First-principles data

compound	case	theory	result
intermediate in the aqueous oxidation of the Si-H bond of Si(OH)F2-H by H2O2	3 further explicit waters, etchant at 1 mol/L, multistep oxidation; at this point: adduct	B3LYP-D4/C-PCM	Si-H bond distance (bond to the leaving group) 1.479 Å
the intermediate in the aqueous oxidation of the Si-H bond of Si(OSiH3)(SiH3)(OH)-H (a cluster model of silicon with oxygen) by HO2⁻	3 further explicit waters, etchant at 1 mol/L, multistep oxidation; at this point: adduct	B3LYP-D4/C-PCM	Si-H bond distance (bond to the leaving group) 1.495 Å
second transition state in the aqueous cleavage of the Si-H bond of Si(OH)3-H by HF	3 further explicit waters, etchant at 1 mol/L, associative path; at this point: Si-H breaks and H transfer	B3LYP-D4/C-PCM	Si-H bond distance (bond to the leaving group) 1.720 Å; imaginary frequency magnitude 744 cm⁻¹
gaseous SiHCl⁻	doublet, anion of: chlorosilylene	ωB97X-D3(BJ)	d(Si–H) 1.541 Å; d(Si–Cl) 2.240 Å; Cl–Si–H angle 93 deg